Formula & Space group & Theory & Volume per atom [A^3/atom] \\
\hline
InAl3GaP3As2 & Cm & GFN1-xTB (tight binding) & 22.4 \\
cubic NbPbF$_{6}$ & Fm$\bar{3}$m & PBEsol & 21.6 \\